Calculated properties

Q: What does RPBE//r2SCAN+rVV10 give for the reaction S (adatom) + Si (top layer) → S (top layer) + Si (adatom) (an adatom's exchange into the top layer) on clean Si(001)-2×1 at an in-plane strain of −1.5% (2.29 nm² surface cell) (remark: not checked against measurements; a bare dimer is flat rather than buckled in some state)?
A: The forward activation energy, maximum minimum-to-transition-state rise is 1.71 eV and the activation energy of the reverse step, largest rise from a minimum to a saddle is 0.95 eV.

Q: What does ωB97M-V/SMD//B3LYP-D4 give for the aqueous cleavage of the Al-O bond of AlF2(H2O)-OAl(OH)2(H2O) (a cluster model of Al2O3) by HCl (3 further explicit waters, etchant at 1 mol/L, its parts already together, a path on which the metal first binds the new group) (remark: this method missed its lab check; the metal has fewer neighbors than in many solids, so may react far more easily than its film; the metal may hold too few waters; ωB97M-V's barriers on metals are below measured ones; forms with a further bridge, which can be much lower, were left out)?
A: The gas-phase electronic contribution to ΔG‡ at 25 °C is 33.7 kJ/mol, the continuum solvation component of the Gibbs free energy barrier at 25 °C is 36.3 kJ/mol, the zero-point correction to the Gibbs free energy barrier at 25 °C is -6.3 kJ/mol, the thermal enthalpy contribution to the Gibbs free energy of activation at 25 °C is -0.4 kJ/mol and the activation entropy term −TΔS‡ at 25 °C is -1.0 kJ/mol.

Task: estimate the TASK on r2SCAN+rVV10 geometries result for a shorted capacitor of tetragonal (P4mm) PbZr0.5Ti0.5O3 (001) between Ag(001) electrodes (16 cation planes thick, ending in (Zr,Ti)O2 below and PbO above, ordered alloy, fcc Ag strained to fit the film, single domain, polarized away from the top interface) (remark: the same calculation in HSE06 missed its lab check; an interface reacted).
Answer: n-type SBH (polarization away from the interface) 1.71 eV, conduction-band offset from the electrode Fermi level (P toward the interface) 0.42 eV, EF − EV at the interface that the polarisation points away from 1.70 eV and Schottky barrier for holes ΦBp (P toward the contact) 2.99 eV

Task: estimate the DFT (r2SCAN) result for the F_O defect in a-Ga-Zn-O (Ga/Zn = 1/2) (O site originally coordinated by two Ga at 1.83 and 1.85 Å and one Zn at 1.99 Å) (remark: a learned potential made the glass; not checked against measurements; one site in one model; one of its charges may have a lower form; includes a lasting rearrangement of the glass).
Answer: E_CBM - E(1−/1+) -0.74 eV

Task: estimate the r2SCAN+rVV10 result for a C atom (in C2H6Al; bonded to 3 H and Al; C-Al 1.97 Å) of the adsorbed product of the step O-H* + AlMe3 → O-AlMe2* + CH4 on hydroxylated (111)-oriented slab of bixbyite Y2O3 with 3.1 bridged OH groups per nm² (adsorbed at a surface density of 0.52 × 10¹⁴ per cm²) (remark: the product may have lower forms).
Answer: C–H bond length 1.10 Å and vertical position with respect to the top non-H surface atom prior to adsorption 2.2 Å

Q: What does r2SCAN+rVV10 give for the reaction AsH3(g) + CH3* → AsH2* + CH4(g) (exchange with a surface group; the molecule's H atom bonds to the surface group's C atom, and the rest of the molecule stays on the surface) at a surface Ga atom on GaSb (110) surface, otherwise clean (neighbouring Sb site occupied by H, cell area 1.58 nm²)?
A: The Bader charge of the reacting C atom at the transition state is -0.46 e, the Bader charge of the reacting As atom at the transition state is 0.30 e and the Bader charge of the reacting H atom at the transition state is 0.18 e.

Task: estimate the hybrid DFT (HSE06) result for interstitial vanadium (V, which isn't a vacancy) in alpha-Al2O3 (R-3c) (in the lowest form on its migration path) (remark: not checked against measurements).
Answer: relaxation volume at charge +2, Fermi level at the top of the valence band 14.0 Å3 and V_rel (q = +2, EF = CBM) 30.4 Å3

Task: estimate the HSE06-D3(BJ)//r2SCAN+rVV10 result for the etch step (*O)3SiF + HF(g) → (*O)2SiF2 + *OH (HF breaking the Si-O back bond, with a neighbouring group of the surface as the proton's relay) on α-quartz SiO2(10-10) at 7.6 vicinal silanol groups/nm² (1.31 nm² surface cell) (remark: r2SCAN+rVV10 missed its lab check on barriers).
Answer: intrinsic activation barrier (referenced to the adsorbed reactants) 1.89 eV, ETS (relative to separated reactants) 1.24 eV and reverse barrier 1.54 eV

Task: estimate the r2SCAN on r2SCAN+rVV10 geometries result for a Mo atom (in Cl3Mo; bonded to 3 Cl, and to 4 Cu of the surface) of the adsorbed product of the step MoCl4* → MoCl3* + Cl* (earlier: MoCl5 dissociates at its bond to Cl) on bare Cu(111) slab (adsorbed at a surface density of 1.14 × 10¹⁴ per cm²) (remark: the product may have lower forms).
Answer: ground-state q_Bader(Mo) 1.22 e, q_Bader(Mo) with the core hole (hole charge included) 0.95 e, m_spin at the Mo site (ground state) 2.24 Bohr magnetons, local spin moment ms(Mo) with the core hole present 3.06 Bohr magnetons and core-hole-induced increase in the adsorbate's Bader electron count (overestimates CT) 1.19

Task: estimate the DFT (r2SCAN) result for the 10 non-hydroxyl O atoms (those within 4 Å of the defect) at interstitial H (charge -1; as a hydroxyl; nearest metals Ga at 2.3 Å, Zn at 2.6 Å, Zn at 2.7 Å, Ga at 2.7 Å and Ga at 3.4 Å) in amorphous GaZnO_x (Ga/Zn = 1/5) (remark: not checked against measurements; a learned potential made the glass; metals trap two of the electrons, and in HSE06 such forms are almost never as stable as charge +1; without the cell's charged background, about 0.2 eV higher per unit of positive charge).
Answer: mean initial-state chemical shift in O 1s binding energy with respect to the same sites in the defect-free host -0.10 eV

Q: What does DFT-PBEsol give for the band of the skeletal bend at N bonded to two C and Si (mixed with the motion of the slab's own bonds; one mode per cell) at the reacting site after the step HfCp(NMe2)3 → Hf(C5H5)(NMe2)2* + NMe2* on bare Si(100), with buckled dimers (p(2×2)) (1.2 nm² cell) (remark: not checked against measurements; the product may have lower forms; rough, from few k-points)?
A: The infrared band strength per cell, summed over the two in-plane axes is 8.8 km/mol.

Q: What does DFT-PBEsol give for one adsorbed Al atom on an Ru(10-10) substrate (remark: the same calculation in r2SCAN+rVV10 missed its lab check on barriers)?
A: The Ed (hopping, second easiest direction) is 1.091 eV.

Q: What does DD-PBE0 on HSE06 geometries give for H at an interstitial site neighboring F substituting for O in hexagonal GeO2 (charge +1, spin 1/2, about C1 symmetry, nucleus: O with 1 H at 0.99 Å and 2 Ge at 1.83 to 1.94 Å, 1.94 Å from the atom with the most spin) (remark: this charge is never the stable one)?
A: The ¹⁷O isotropic hyperfine coupling constant is -164 MHz, the electron–nuclear dipolar coupling constant T for ¹⁷O (A∥ = A_iso + 2T) is -12.7 MHz, the eQV_zz/h at the ¹⁷O nucleus is 9.08 MHz and the spin-up minus spin-down electron count in the atom's Voronoi cell is 0.087 electrons.

Q: What does PBEsol ΔSCF on HSE06 geometries give for an O atom (bonded to 1 Si at 1.69 Å and 2 Al at 1.87 to 1.88 Å; 2.8 Å from the defect's centre; 0.1 Å into the amorphous SiO2 from the interface) at an O vacancy with added 2 H (charge +2; 1.8 Å into the amorphous Al2O3 from the interface) in a stack of amorphous Al2O3 film on amorphous SiO2 (remark: atoms' shifts narrowly missed their lab check; one small model of the interface; includes a wider rearrangement of the stack; includes this model's interface dipole)?
A: The O 1s binding energy shift relative to the average inside the defect-free amorphous Al2O3 is 1.91 eV, the initial-state O 1s CLS vs. the mean line of the defect-free a-Al2O3 interior is 1.76 eV and the final-state contribution to the O 1s core-level shift relative to the mean line inside defect-free amorphous Al2O3 is 0.15 eV.

Task: estimate the r2SCAN+rVV10 result for the reaction O-H* + SiCl4 → O-SiCl3* + HCl (first ligand exchange) on monoclinic HfO2(-111) hydroxylated to 2.3 terminal OH/nm² and 2.3 bridging OH/nm², with 2.3 H2O/nm² (1.31 nm² supercell).
Answer: pre-reaction HOMO level of the slab relative to E_vac -6.56 eV and slab LUMO energy relative to vacuum before the reaction step -1.74 eV

Q: What does ωB97M-V//r2SCAN+rVV10 give for the reaction Zr* + 4 F* + 2 N2H4(g) → Zr vacancy + ZrF4(N2H4)2(g) at a top Zr atom (originally bonded to 6 F) on β-ZrF4 (100) surface (1.54 nm² surface cell) (remark: not checked against measurements)?
A: The ΔE_rxn per atom removed (overall reaction) is 1.30 eV.

Task: estimate the DFT (r2SCAN) result for an O atom (bonded to 4 In; 3.09 Å from the defect) at an O vacancy (charge +2; the missing O was bonded to 3 In and 1 Zn; nearest metals In at 2.3 Å, In at 2.3 Å, In at 2.6 Å, Zn at 2.7 Å and In at 3.3 Å) in amorphous InZnO_x (In/Zn = 2/1) (remark: such values missed their lab check; a learned potential made the glass; includes a lasting rearrangement of the glass).
Answer: NQCC C_Q for ¹⁷O 2.45 MHz and EFG asymmetry parameter η 0.61

Q: What does r2SCAN+rVV10//rev-vdW-DF2 give for the reaction Ni(EtCp)2* → Ni(EtCp)* + (EtCp)* on Al/Ni-terminated NiAl(110) precovered with 2.4 (EtCp) per nm² (1.64 nm² cell) (remark: the same calculation in rev-vdW-DF2 missed its lab check on clean surfaces' barriers; the layer rearranges into a higher form than its reference, and a lower one may exist; the search may have missed a lower arrangement of the layer; DFT didn't follow the whole path; the saddle is mainly another motion than the bond's breaking)?
A: The activation energy (Ea) relative to the adsorbed reactant state is 2.64 eV and the Ea,app (from the gas-phase reactant) is 1.68 eV.

Q: What does hybrid DFT (HSE06) give for Ge on Mg's site in Mg3CdTe4 (P-43m) (an ordered alloy)?
A: The photoluminescence linewidth at 300 K for recombination of a conduction-band electron with the defect in charge state +1 is 0.33 eV.

Q: What does LAK on r2SCAN geometries give for S-doped InN (P63mc, 6.25% of N sites substituted, 2.0×10²¹ cm⁻³) (neutral dopants in a periodic supercell, undoped r2SCAN lattice parameters, without SOC) (remark: the same calculation in HSE06 missed its lab check)?
A: The rigid-band optical mass m*_opt along c of the undoped crystal at matched electron density is 0.532 mₑ and the optical effective mass normal to c of the undoped host at the same electron density in the rigid-band approximation is 0.569 mₑ.

Task: estimate the hybrid DFT (HSE06) result for a vacant C site near the interface of SiO2 on 4H-SiC(1-100) (4-fold Si-coordinated site in 4H-SiC, 3.8 Å away from interface 2) (remark: one site in one model).
Answer: total spin moment in charge state -1 1 Bohr magnetons, R_min(Si-Si) across the vacancy (charge -1) 2.51 Å and largest Hirshfeld atomic magnetic moment, on Si, in charge state -1 0.22 Bohr magnetons

Q: What does binary-encounter-Bethe (BEB) theory on G0W0 levels//ωB97X-D3(BJ) give for gaseous AlMe2(SiMe3) (name: dimethyl(trimethylsilyl)aluminium) (remark: not checked against measurements)?
A: The electron energy at the peak of the ionisation cross section is 65 eV.

Q: What does G0W0@ωB97X-D3(BJ)//ωB97X-D3(BJ) give for gaseous TaF5(NCMe) (name: (acetonitrile)pentafluorotantalum) (remark: not checked against measurements)?
A: The EB of occupied level 13 (numbered from the HOMO, degenerate levels grouped) is 30.8 eV, the EB of occupied level 14 (numbered from the HOMO, degenerate levels grouped) is 35.0 eV and the EB of occupied level 15 (numbered from the HOMO, degenerate levels grouped) is 36.2 eV.

Task: estimate the PBEsol on r2SCAN+rVV10 geometries result for TiO2 (rutile, 12 f.u.) with B-for-Ti substitution (×3) and interstitial B (×1) (space group P1, lowest-energy configuration sampled, fully relaxed at zero pressure, a ≤ b in the parent rutile frame) (remark: not checked against measurements; the rutile cell is partly reconstructed; the rutile cell can't hold a distortion that may lower it).
Answer: average BEC of O along a -2.60 e, mean Born effective charge Z*bb of O -2.32 e and average Born effective charge of O along the c axis -2.99 e

Q: What does DFT (r2SCAN) give for an O atom (bonded to 2 Ga and 2 Zn; 3.25 Å from the defect) at an O vacancy (charge +2; the missing O was bonded to 4 Zn; nearest metals Zn at 2.1 Å, Zn at 2.6 Å, Zn at 2.8 Å, Zn at 2.9 Å and Ga at 3.5 Å) in amorphous indium gallium zinc oxide with an atomic ratio of In:Ga:Zn = 1:3:6 (remark: such values missed their lab check; a learned potential made the glass)?
A: The NQCC C_Q for ¹⁷O is 3.25 MHz and the EFG asymmetry parameter η is 0.71.

Task: estimate the r2SCAN ΔSCF result for S on Zn's site in zinc-blende ZnS (F-43m) (charge 0, atom: S with 3 Zn at 2.25 Å, 3.2 Å from the defect) (remark: such values missed their lab check, which had only other elements).
Answer: S 2p BE shift vs. pristine crystal -0.97 eV, initial-state component of the sulfur 2p XPS chemical shift, referenced to the defect-free host -1.03 eV and final-state contribution to the S 2p core-level shift relative to the perfect crystal 0.06 eV

Q: What does r2SCAN ΔSCF on r2SCAN+rVV10 geometries give for a Cl atom (in CH3AlCl; bonded to Al, and to Si of the surface) of reacted AlMe2Cl (split into CH3AlCl (on Ge and Si) and CH3 (on Si)) on clean Si0.5Ge0.5(100)-p(2×2) with buckled dimers (adsorbed at a surface density of 0.82 × 10¹⁴ per cm²) (remark: its lab check passed, but had no case like this; one random arrangement of the alloy; other products may be lower)?
A: The Cl 2p3/2 core ionization energy (relative to the vacuum level of the surface with no adsorbate, calibrated using one experimental peak) is 204.96 eV.

Task: estimate the PBE0-D3(BJ)//ωB97X-D3(BJ) result for the gas-phase insertion SiHCl3 + SiHCl → SiH2ClSiCl3.
Answer: ΔHr(T = 298 K) -202.2 kJ/mol

Task: estimate the DFT (r2SCAN) result for an O atom (bonded to 4 In; 3.80 Å from the defect) at two interstitial H from a split H2 (charge 0; as one H on metal and a hydroxyl; the metals nearest to either H are In at 1.9 Å, In at 2.0 Å, In at 2.5 Å, In at 2.6 Å and In at 2.7 Å) in amorphous In-Ga-Zn oxide (In:Ga:Zn = 10:1:1) (remark: not checked against measurements; a learned potential made the glass; with the core hole its sign may differ).
Answer: initial-state chemical shift of the O 1s binding energy from its mean in the defect-free film -0.11 eV and initial-state contribution to the O 1s binding energy shift, referenced to the same atom with no defect present 0.14 eV

Q: What does hybrid DFT (HSE06) give for an O vacancy with added H near the interface of HfO2/SiO2 on Si(001) (0.1 Å into the amorphous SiO2 from interface 1, the upper (001) face of Si against SiO2) (remark: one site in one model; not checked against measurements)?
A: The energy of passivation with H2 molecules as the source or sink of atoms (EF midway between the Si VBM and CBM, negative if exothermic) is 0.67 eV.

Task: estimate the RPBE//rev-vdW-DF2 result for the reaction Ni(CH2CHCH2)(Cp)* → Ni(Cp)* + CH2CHCH2* on Si-terminated NiSi2(111) precovered with 5.2 I per nm² (surface cell area 1.15 nm²) (remark: it binds differently on the clean surface).
Answer: transition-state destabilization relative to the clean surface, both energies referenced to the gas (positive = less stable) 1.29 eV

Task: estimate the hybrid DFT (HSE06) result for Fe substituting for Zn in wurtzite ZnO (P63mc) (total spin moment of 5 μB in the +1 charge state and 4 μB in the 0 charge state) (remark: such energies were too low in their lab check).
Answer: vertical excitation energy from the defect level to the CBM, initial charge state 0 0.99 eV and photon energy of vertical emission on hole capture at charge 0, if radiative 1.55 eV